Calculated properties

Q: What does optB88-vdW//rev-vdW-DF2 give for Si₃H₈* → SiH₃SiH₂* + SiH₃* on Cl-precovered, Si-terminated CoSi₂(111) (9.0 Cl/nm²) (supercell area of 1.12 nm²) (remark: not checked against measurements; the surface itself rearranges; the layer rearranges into a higher form than its reference, and a lower one may exist; an adsorbed state may be short-lived; may include a further rebuilding of the surface)?
A: The ΔE of reaction with adsorbates at infinite separation is 1.83 eV.

Task: estimate the r2SCAN meta-GGA result for an O atom (bonded to 2 Ga and 1 Zn; 3.41 Å from the defect) at an O vacancy (charge +2; the missing O was bonded to 1 Ga and 2 Zn; nearest metals Zn at 1.9 Å, Ga at 2.2 Å, Zn at 2.6 Å, Ga at 3.2 Å and Ga at 3.9 Å) in amorphous gallium zinc oxide with an atomic Ga:Zn ratio of 1:2 (remark: not checked against measurements; a learned potential made the glass; includes a lasting rearrangement of the glass; without the cell's charged background, about 0.2 eV higher per unit of positive charge; with the core hole its sign may differ).
Answer: initial-state O 1s binding energy relative to the average for oxygen in the defect-free film 0.27 eV and O 1s BE shift (initial state only, same atom, defective minus pristine) 0.33 eV

Q: What does r2SCAN on HSE06 geometries give for V_O-La_Hf in zircon-type HfSiO₄ (charge -2, spin 1/2, about Cs symmetry, nucleus: O with 1 Si at 1.62 Å, 1 Hf at 2.08 Å and 1 La at 2.48 Å, 5.16 Å from the atom with the most spin, mean of 2 alike)?
A: The ¹⁷O quadrupole coupling constant is -3.78 MHz and the atomic spin population (Voronoi partitioning) is 0.027 electrons.

Task: estimate the ωB97X-D3(BJ) result for the transition state of the gas-phase protolysis PtH(CH3)2Cp + H2 → PtH2(CH3)Cp + CH4 (on the singlet surface).
Answer: r(H–C) for the bond being formed 1.71 Å and Mayer bond order (MBO) of the H–C bond being formed 0.26

Q: What does r2SCAN meta-GGA give for wurtzite GaN with Ca on 12.5% of the cation sites and Ge on 12.5% of the cation sites (stress-free, one quasi-random Ga36Ca6Ge6N48 cell) (remark: not checked against measurements)?
A: The a is 3.254 Å and the unit-cell parameter c is 5.253 Å.

Task: estimate the transition-state theory on r2SCAN+rVV10 result for the reaction O-H* + O-SiH2(NEt2)* → (O)2SiH2* + HNEt2 (later ligand exchange; following O-H* + SiH2(NEt2)2 → O-SiH2(NEt2)* + HNEt2; the grafted Si is bonded to one O of the surface) on hydroxylated HfO₂(1̄11) of the monoclinic phase, with 2.3 terminal and 2.3 bridging OH groups per nm² (cell area 1.31 nm²) (remark: this method missed its lab check on barriers; other bonds change too; the products lie above the transition state).
Answer: log10 of the barrier-crossing rate constant (k in s⁻¹) at 100 °C 4.5, log10 of the barrier-crossing rate constant (k in s⁻¹) at 200 °C 6.3, log10 of the barrier-crossing rate constant (k in s⁻¹) at 300 °C 7.5 and log10 of the barrier-crossing rate constant (k in s⁻¹) at 400 °C 8.3

Task: estimate the TASK on r2SCAN geometries result for P42/mnm SnO₂ with [Mn_Sn] = 1.1×10²¹ cm⁻³ (4.17% of Sn sites) (periodically doped with neutral impurities, r2SCAN cell parameters from before doping, excluding SOC) (remark: not checked against measurements; one dopant per cell can't show mixed charge states).
Answer: host-band free-carrier count per dopant 0.00

Q: What does r2SCAN molecular dynamics give for one impact of a neutral 25 eV Ne atom on initially adsorbate-free p(2×2) asymmetric-dimer Si(100) slab with F added at an areal density of 13.5 nm⁻² (incidence along the normal, b = 1.30 Å to F at height 0.8 Å above the top and b = 1.50 Å to F at height 0.6 Å above the top, aimed 0.1 Å from the highest Si atom, slab at 0 K, depths referenced to the host's highest atom, positive below, negative above) (remark: one trajectory, not a mean)?
A: The E_kin of the slab at 34.4 fs is 11.76 eV, the E_kin of the slab at 43.4 fs is 12.81 eV, the E_kin of the slab at 52.3 fs is 10.06 eV, the E_kin of the slab at 61.2 fs is 6.60 eV, the E_kin of the slab at 70.1 fs is 5.56 eV and the E_kin of the slab at 110.9 fs is 5.94 eV.

Q: What does optB88-vdW//rev-vdW-DF2 give for the reaction HI* → H* + I* on Mo(110) precovered with 1.7 PhEt per nm² (1.75 nm² cell, PhEt: ethylbenzene) (remark: the same calculation in rev-vdW-DF2 missed its lab check on clean surfaces' barriers; the search may have missed a lower arrangement of the layer; the clean surface was searched harder than the layer; the saddle is mainly another motion than the bond's breaking; the clean surface's cell may differ in width; the clean surface's value is doubtful)?
A: The ΔΔE_TS (covered − clean, each vs. gas phase) is 0.04 eV.

Q: What does HSE06 ΔSCF on r2SCAN+rVV10 geometries give for a Ga atom (in C2H6Ga; bonded to 2 C, and to Ge of the surface) of reacted GaMe3 (split into C2H6Ga (on Ge) and CH3 (on Ge)) on H/Ge(100)-(2×1) (1 ML, one H per dimer atom) (coverage 0.78 × 10¹⁴ cm⁻²) (remark: not checked against measurements; other products may be lower)?
A: The Ga 2p3/2 core-level shift (CLS) from gallium coordinated to 3 C in an isolated GaMe3 molecule is -1.23 eV.

Task: estimate the harmonic transition-state theory on optB88-vdW//rev-vdW-DF2 result for the reaction of adsorbed Al(CH₃CH(CH₂)CH₃)3 with adsorbed RuF₅ to give adsorbed Al(CH₃CH(CH₂)CH₃)3F and RuF₄ on the Al/Ru-terminated (110) surface of RuAl (remark: the same calculation in rev-vdW-DF2 missed its lab check on barriers; close to its periodic image, so may depend on the cell's size; further bonds break past the saddle).
Answer: lg(kf/s⁻¹) at 200 °C, site-normalised, unit coverages 8.0, lg(kf/s⁻¹) at 300 °C, site-normalised, unit coverages 8.7, lg(kf/s⁻¹) at 400 °C, site-normalised, unit coverages 9.1 and common logarithm of the rate constant of the back reaction in s⁻¹ per site, at 300 °C and unit coverages -0.1

Q: What does r2SCAN with HSE06 band edges give for the Au_Zn defect in Zn₄SeS₃ [P4̄3m, cubic] (ordered structure, atoms exchanged with the bulk elements) (remark: not checked against measurements)?
A: The formation energy with the Fermi level at midgap is 2.56 eV and the thermodynamically stable charge state at EF = E_VBM + Eg/2 is -1 e.

Q: What does HSE06 on r2SCAN geometries give for an O atom (bonded to 2 Ga and 1 Zn; 2.59 Å from the defect) at interstitial H (charge -1; as H on metal; nearest metals Zn at 1.6 Å, Zn at 1.6 Å, Ga at 2.7 Å, Ga at 3.0 Å and Ga at 3.4 Å) in amorphous gallium zinc oxide with an atomic Ga:Zn ratio of 1:1 (remark: such values missed their lab check; a learned potential made the glass; usually not the lowest form at this charge; includes a lasting rearrangement of the glass)?
A: The NQCC C_Q for ¹⁷O is 6.12 MHz.

Q: What does PBE0-D3(BJ)//ωB97X-D3(BJ) give for the gas-phase dissociation AsMe2(NEt2) → AsMe(NEt2) + CH3 (remark: not checked against measurements)?
A: The dissociation energy at 0 K is 2.50 eV.

Task: estimate the HSE06 hybrid DFT result for V_C-Ti_Si in 4H-SiC (energetically preferred configuration in each charge state) (remark: the spin is unsure; not checked against measurements).
Answer: lowest principal value of the force dipole tensor at defect charge q = 0 (positive when it dilates the crystal) -8.8 eV, intermediate principal elastic dipole component, charge 0 (sign convention: positive = expansive) -2.3 eV and P1 in the 0 charge state (elastic dipole principal values ordered P1 ≥ P2 ≥ P3, positive for dilatation of the crystal) 12.2 eV

Q: What does HSE06 on r2SCAN geometries give for P63mc ZnO containing 1.2×10²¹ cm⁻³ of Ce_Zn substitutional defects (2.78% of Zn sites) (supercell with periodic neutral dopants, lattice constants from r2SCAN for the undoped host, m site, no spin-orbit) (remark: not checked against measurements; another form is close in energy, and other methods may prefer it)?
A: The Fermi energy measured from the bottom of the conduction band for rigid filling of the undoped host bands with as many electrons is 1.175 eV and the rigid-band density of states at the Fermi level of the undoped host at the same electron concentration is 1.9e+21 per eV per cm³.

Q: What does HSE06 on r2SCAN+rVV10 geometries give for a freestanding (100)-oriented Hf₀.₅Zr₀.₅O₂ thin film 6 cation layers thick, cut from the ferroelectric orthorhombic Pca2_1 phase (polar axis: c, ordering: alternate Hf and Zr planes, adsorbate loading per face: 1 HCl per 26 Å²) (remark: not checked against measurements; the bare film is only metastable)?
A: The mean HCl uptake energy per molecule, relative to the adsorbate-free film (negative if downhill) is -1.359 eV.

Q: What does ωB97M-V//ωB97X-D3(BJ) give for the gas-phase reaction of V(N(CH₃)₂)4 with SiH₄ to form V(N(CH₃)₂)3(SiH₃) and HN(CH₃)₂ (remark: not checked against measurements)?
A: The H(TS) − H(separated reactants) at 298 K on the doublet (S = 1/2) surface is 135.5 kJ/mol.

Task: estimate the HSE06 on r2SCAN+rVV10 geometries result for polar orthorhombic (Pca21) Hf0.5Zr0.5O2 with uncompensated vacancies on 3.12% of the O sites ((111) film at 0% biaxial strain, one quasi-random Hf16Zr16O62 cell, uniform polarization reversal with oxygen crossing the cation planes, through Pbcm).
Answer: calculated energy band gap (at the transition state) 2.68 eV

Task: estimate the r2SCAN molecular dynamics result for the Te primary knock-on atom (PKA) in Sb₂Te₃ (tetradymite structure, 6-fold coordinated by Sb, 140-atom supercell at 0 K, r2SCAN+rVV10 lattice constants, recoil ~3° from [101̄0] and 36° from a bond direction, impact parameter 1.9 Å with the Sb atom 2.6 Å ahead).
Answer: maximum displacement of the primary knock-on atom after a recoil of 6.91 eV 1.98 Å, maximum displacement of the primary knock-on atom after a recoil of 9.95 eV 2.60 Å, maximum displacement of the primary knock-on atom after a recoil of 10.9 eV 2.76 Å and maximum displacement of the primary knock-on atom after a recoil of 11.9 eV 2.90 Å

Q: What does HSE06 hybrid DFT give for Si_Ga-Li_Ga in wurtzite GaN [P6₃mc, hexagonal] (energetically preferred configuration in each charge state) (remark: not checked against measurements)?
A: The ΔEf (q = -1, EF = E_VBM) at a hydrostatic volume change ΔV/V0 = -1.5% is -91 meV, the ΔEf (q = -1, EF = E_VBM) at a hydrostatic volume change ΔV/V0 = +1.5% is 79 meV, the ΔE_form (-2% biaxial strain, (001) plane, q = -1, EF at VBM) is -280 meV, the ΔE_form (+2% biaxial strain, (001) plane, q = -1, EF at VBM) is 51 meV, the formation energy at -1% strain under [100] uniaxial stress relative to the unstrained crystal, charge state -1, energetically most favourable orientation, Fermi level at the valence band maximum is -80 meV and the formation energy at +1% strain under [100] uniaxial stress relative to the unstrained crystal, charge state -1, energetically most favourable orientation, Fermi level at the valence band maximum is 0 meV.

Q: What does TASK on r2SCAN geometries give for ZnTe (space group F-43m) doped with 2.8×10²⁰ cm⁻³ Na occupying 1.56% of the Zn sublattice (neutral dopants in a periodic supercell, lattice constants fixed at the undoped r2SCAN+rVV10 values, without SOC) (remark: not checked against measurements)?
A: The doping-induced valence band edge shift (aligned at the host cores) is 0.047 eV, the Bloch character retained by the valence band edge is 93 %, the Na character at the top of the valence band is 0.1 %, the CBM shift upon doping, with host-core alignment is 0.028 eV, the CBM spectral weight is 95 % and the Na-projected weight of the conduction-band edge is 0.0 %.

Q: What does HSE06 hybrid DFT give for Si_Al-Mg_Al in θ-Al₂O₃ [C2/m, monoclinic] (energetically preferred configuration in each charge state) (remark: not checked against measurements)?
A: The charge-state +1 relaxation volume, Fermi level pinned to the valence band edge is 4.2 Å3 and the defect relaxation volume in charge state +1 at EF = E_CBM is 11.5 Å3.

Task: estimate the RPBE on r2SCAN geometries result for silicon diffusing by the vacancy mechanism in Ni₂Al₃ [P3̄m1, trigonal] (replacing nickel, with a nickel-site vacancy as its partner) (remark: not checked against measurements; the whole cell distorts, so it may depend on the cell's size; an upper bound; activation energies built on it missed their lab check).
Answer: 3D migration barrier 2.57 eV and E_saddle,max (solute hops) − E_min (solute–vacancy pair) 1.41 eV